r²SCAN + spin-orbit coupling predicts that C10H14ClN3O2 (space group Cc) has a valence spin splitting of 0.00 meV and a conduction spin splitting of 0.00 meV.
r²SCAN shifted to the HSE06 gap predicts that LN (space group Pnma) has an onset of direct absorption at 1 per μm of 4.02 eV, a calculated onset above band gap of 0.10 eV, an onset of direct absorption at 10 per μm of 4.14 eV, a direct absorption at 589 nm of 0.00 per μm and an efficiency of an ideal solar cell 0.5 μm thick by direct absorption of 0.0 %.
r2SCAN gives intermetallic YSc$_{2}$ (space group C2/m) a states at the Fermi level of 0.77 per eV per atom.
r2SCAN predicts that intermetallic Sr$_{4}$Au$_{7}$Sn$_{9}$ (space group P-4m2) has a resistivity times mean free path along worst axis of 77.2 ×10⁻¹⁶ Ω m².
r2SCAN gives intermetallic ScPd$_{3}$Au$_{4}$ (space group Immm) a nearest neighbours (Sc–Pd) of 2.81 Å, a nearest neighbours (Pd–Au) of 2.82 Å and a nearest neighbours (Au–Au) of 2.84 Å.
r²SCAN+rVV10 gives Ba$_{6}$AsP$_{2}$N (space group P2$_{1}$/c) a nearest neighbours (Ba–N) of 2.72 Å, a nearest neighbours (Ba–As) of 3.16 Å and a nearest neighbours (Ba–P) of 3.18 Å.
r2SCAN gives intermetallic La$_{2}$Pd$_{5}$Pt$_{5}$ (space group Pmmm) a resistivity times mean free path along worst axis of 18.3 ×10⁻¹⁶ Ω m².
r2SCAN gives intermetallic CrNi$_{8}$Ir$_{2}$ (space group C2/m) a sizes of spin moments (with spin-orbit coupling, Cr) of 2.66 μB, a sizes of spin moments (with spin-orbit coupling, Ir) of 0.43 μB and a net spin moment (with spin-orbit coupling) of 1.62 μB per formula unit.
r²SCAN+U gives Mn$_{2}$NbO$_{3}$(PO$_{4}$) (space group Cm) a mean Bader charge (Mn) of 1.60 e, a mean Bader charge (Nb) of 2.80 e, a mean Bader charge (P) of 3.88 e and a mean Bader charge (O) of -1.41 e.
r²SCAN+rVV10 predicts that C$_{17}$H$_{11}$LaO$_{11}$ (space group P-1) has a hole mass (at 18° from the normal to the ab plane) of 6.8 m_e, a hole mass (at 15° from b) of 28 m_e and a hole mass (at 10° from the normal to the bc plane) of 36 m_e.
r2SCAN gives intermetallic La$_{4}$Zn$_{3}$In$_{5}$ (space group Pm) a nearest neighbours (Zn–In) of 2.80 Å, a nearest neighbours (In–In) of 2.92 Å and a nearest neighbours (La–Zn) of 3.16 Å.
HSE06 predicts that TaRuS$_{4}$ (tantalum ruthenium sulfide) (space group Pmn2$_{1}$) has a calculated band gap of 0.00 eV.
r2SCAN gives intermetallic YbNiGa (space group Pnma) a nearest neighbours (Ni–Ga) of 2.49 Å and a nearest neighbours (Yb–Ni) of 2.84 Å.
r2SCAN gives intermetallic HfIrAl (space group Pnma) a volume of 17.0 Å³/atom.
r²SCAN+rVV10 predicts that Cs$_{4}$CuAuAs$_{2}$ (cesium copper gold arsenide) (space group C2/m) has an electrons per atom (filled shells, As 4s) of 1.8, a band centre from the valence band top (filled shells, As 4s) of -10.03 eV, an electrons per atom (filled shells, As 4p) of 4.5 and a band centre from the valence band top (filled shells, As 4p) of -1.61 eV.
r2SCAN predicts that BaMg8Ag4 (space group I4/mmm) has a width of hyperbolic range of 0.00 eV and a mean interband ε2 from 800 to 2500 nm of 47.
r2SCAN predicts that intermetallic Ru$_{2}$MoAl (space group P4/mmm) has a quadrupole coupling size (Mo) of 2.52 MHz, a highest NQR line (Mo) of 0.756 MHz, a field gradient Vzz (Al) of -0.65 ×10²¹ V/m², a field gradient's asymmetry (Al) of 0.00, a quadrupole coupling size (Al) of 2.30 MHz and a highest NQR line (Al) of 0.691 MHz.
r2SCAN gives Y$_{3}$Al$_{3}$Si$_{2}$ (yttrium aluminum silicide) (space group Cmcm) a bulk modulus of 79 GPa.
r²SCAN+rVV10 predicts that LaHBrF (space group R-3m) has an electron density of states mass of 7.2 m_e, an effective density of conduction states at 300 K of 4.8e+20 per cm³, a distance to the next conduction band of 0.17 eV, a hole mass of 2.0 m_e, a hole density of states mass of 2.5 m_e and an effective density of valence states at 300 K of 9.8e+19 per cm³.
r2SCAN gives ZnMnCr4Se8 (space group F-43m) an effective density of valence states at 300 K of 1.1e+20 per cm³, a distance to the next valence band of its spin of 0.00 eV and a distance to the valence top of the other spin of 0.58 eV.
r2SCAN gives Sc5NbN6 (space group C2/m) a shear modulus of 179 GPa, a Young's modulus of 427 GPa, a Poisson ratio of 0.19, a density of 4.99 g/cm³, a hydrostatic bulk modulus of 233 GPa and a universal anisotropy index of 0.00.
r²SCAN+rVV10 gives Sr$_{4}$UN$_{4}$ (strontium uranium nitride) (space group C2/m) a states at Fermi level with spin-orbit coupling of 0.20 per eV per atom.
r2SCAN gives Ba2SrRe2N6 (space group C2/m) a mean electron mass of 1.30 m_e.
r2SCAN predicts that intermetallic Ba$_{2}$Zn$_{3}$Ga$_{5}$ (space group Ibam) has a mean Bader charge (Ba) of 1.20 e, a mean Bader charge (Zn) of -0.22 e and a mean Bader charge (Ga) of -0.35 e.
r²SCAN+U gives CaMnSi$_{2}$O$_{6}$ (space group C2/c) a mean Bader charge (Ca) of 1.64 e, a mean Bader charge (Mn) of 1.58 e, a mean Bader charge (Si) of 3.31 e and a mean Bader charge (O) of -1.64 e.
HSE06 gives Sr2TiNbO6 (space group P4/mmm) a sizes of the largest moments within atomic spheres (Ti) of 0.17 μB and a sizes of the largest moments within atomic spheres (Nb) of 0.10 μB.
r2SCAN predicts that O-form diphosphorus pentoxide has a bulk modulus of 43 GPa. In the lab, P2O5 (amorphous) shows a bulk modulus of 24.8 GPa (293 K).
r2SCAN predicts that La$_{2}$Ni$_{4}$AlSi$_{3}$ (lanthanum nickel aluminum silicide) (space group P-4m2) has a resistivity times mean free path along worst axis of 36.1 ×10⁻¹⁶ Ω m².
r2SCAN predicts that intermetallic La$_{3}$Mg$_{3}$PdAu$_{2}$ (space group P-62m) has a bulk modulus of 62 GPa.
r²SCAN+rVV10 shifted to the HSE06 gap gives TiGeSe$_{6}$ (space group C2/m) a refractive index at long wavelengths of 3.84, an electronic permittivity of 14.8, a refractive index at 589 nm of 4.29, a birefringence at long wavelengths of 1.266, a birefringence at 589 nm of 1.322 and an onset of direct absorption at 1 per μm of 1.03 eV.
r²SCAN+rVV10 gives BiN$_{2}$F$_{3}$ (space group P2$_{1}$/m) an electron mass within layers of 1.9 m_e, an electron density of states mass of 3.2 m_e, an effective density of conduction states at 300 K of 1.4e+20 per cm³, a distance to the next conduction band of 0.26 eV, a hole mass of 3.3 m_e and a hole mass within layers of 2.2 m_e.
r²SCAN+U predicts that NiIn(BO$_{3}$)$_{2}$ (space group P-1) has a nearest neighbours (B–O) of 1.36 Å, a nearest neighbours (Ni–O) of 1.91 Å and a nearest neighbours (In–O) of 2.13 Å.